SCAN+rVV10 predicts that Rb3TaSe2Po2 in Fmm2 has a reciprocal of the direction-averaged inverse hole effective mass of 0.848 m₀.
LDA+SOC predicts that the (0001) surface plane of hexagonal Cr1 Ru3 in P6₃/mmc (slab thickness = 4.2 Å) has a DOS within ~0.2 eV of EF of 1.155 states/eV per atom.
LDA predicts that a tin atom occupying a germanium lattice site (Sn_Ge) in orthorhombic Co1 Ge4 Ni1 in Fmmm (1 out of 16) has a DOS within ~0.4 eV of EF of 0.410 states/eV per atom.
HSE predicts that Li substituting for Ru in Ru2Al3 in I4/mmm (5.56% Li) has a DOS within ~0.4 eV of EF of 0.193 states/eV per atom.
r²SCAN gives orthorhombic S1 Sb4 Sc5 in Immm a DOS within ~0.4 eV of EF of 0.279 states/eV per atom.
r²SCAN gives orthorhombic Br1 Fe11 O16 in Pmm2 a DOS within ~0.4 eV of EF of 0.399 states/eV per atom, a spin polarisation in the vicinity of the Fermi level of -89.17 % and a max. atomic spin moment ms of 4.009 μ_B.
r²SCAN gives Rb4PtAsP in C2/m a volume of 39 Å^3/atom.
r2SCAN+SOC predicts that the (010) surface plane of orthorhombic Au2 Sb1 Sr2 in Immm (slab thickness = 9.9 Å) has an E_surf of 0.5 J/m².
r²SCAN predicts that the (100) surface of Ca2Au2Cu in Immm (6.3 Å film) has an electron work function of 3.3 eV.
SevenNet-l3i5 (machine-learned potential) predicts that the (100) surface plane of orthorhombic Bi1 O3 Sc1 in Pnma (slab thickness = 5.8 Å) has an E_surf of 0.7 J/m².
GW (G0W0 from PBE) predicts that a neutral tellurium vacancy (V_Te) (next to 2 Cd and 2 Zn) in triclinic ordered Cd₀.₇₅Zn₀.₂₅S₀.₇₅Te₀.₂₅ in P1 (32 atoms/cell) has a computed widest DOS gap near the Fermi level EF of 1.797 eV and a computed E_LUMO − E_HOMO of 1.797 eV.
GGA-PBEsol predicts that a hafnium atom occupying a lanthanum lattice site (Hf_La) (site 2 of 2) in rhombohedral Ir2 La6 Rh1 Ru1 in R3 (1 out of 18) has a DOS within ~0.4 eV of EF of 0.587 states/eV per atom.
r²SCAN predicts that a sulfur atom occupying a silicon lattice site (S_Si) (site 2 of 2) in β-B₃Si (1 out of 8) has an energy of substitution of -0.4 eV.
r²SCAN gives the (100) surface of IrZn8 in I4/mmm (8.1 Å film) an average nearest-neighbor distance of 2.599 Å, a z_max − z_min of the slab's atomic positions of 6.850 Å and a shortest interatomic distance of 2.571 Å.
r²SCAN predicts that Hf substituting for In (next to 2 As and 2 Sb) in In3GaAs3Sb in Pm (1 in 12) (remark: doubtful) has an energy of substitution of 0.4 eV.
GGA-PBEsol gives a gallium atom occupying a sulfur lattice site (Ga_S) in monoclinic silver sulfite in P2₁/c (1 out of 8) (remark: doubtful: the moment doesn't fit the electron count, so bands are partly filled on this k-mesh) a total magnetization of the cell of 0.553 μ_B and a max. atomic spin moment ms of 0.110 μ_B.
MACE-MPA-0 (machine-learned potential) gives cubic Co1 Ga1 Mn1 Rh1 in F4̄3m (remark: without LO-TO splitting) a highest optical phonon frequency at Γ of 213 1/cm.
MS-B86bl predicts that the (101) surface plane of tetragonal Al1 Mo4 Nb5 in P4/mmm (slab thickness = 9.5 Å) has a DOS within ~0.2 eV of EF of 0.959 states/eV per atom.
PET-OMat-S (machine-learned potential) gives orthorhombic Ni2 Rh1 Sc3 Si3 in Amm2 a Voigt–Reuss–Hill shear modulus of 72.45 GPa, a Hill Young's modulus EH of 184.6 GPa, a highest Γ-point phonon frequency of the simulation cell of 375.9 1/cm, an isotropic Poisson ratio (VRH) of 0.274, a longitudinal sound speed in the polycrystalline material of 6.603 km s⁻¹ and a polycrystalline shear wave velocity of 3.684 km s⁻¹.
HISS gives the (001) surface plane of monoclinic Au6 In3 Sb2 in P2₁/c (slab thickness = 4.9 Å) a computed Eg of 0.0 eV.
optB88-vdW predicts that Pd substituting for Ru in Mo2RuAl5 in P4/mmm (1 in 4) has a DOS within ~0.4 eV of EF of 0.634 states/eV per atom.
r²SCAN gives the (101) surface plane of tetragonal Ir1 Rh2 Ta3 in P4/mmm (slab thickness = 11.0 Å) a DOS within ~0.2 eV of EF of 0.679 states/eV per atom.
r²SCAN predicts that a neutral P vacancy (next to 2 Al and 2 In) in In2Al2N3P in Pm (32-atom cell) has an average outward movement of the atoms coordinating the defect site of -0.261 Å and a maximum change in position of a host atom of 0.768 Å.
GGA-PBEsol gives tetragonal Mo2 O10 Ru1 V1 in P4 a DOS within ~0.4 eV of EF of 0.230 states/eV per atom, a spin polarisation in the vicinity of the Fermi level of 43.88 % and a max. atomic spin moment ms of 0.436 μ_B.